Calculated properties

| Compound | Symmetry | Theory | Total magnetic moment per atom [μ_B/atom] |
|---|---|---|---|
| Al3 Ni2 Ru4 Ti3 | P3̄m1, No. 164 | TM | 0.08 |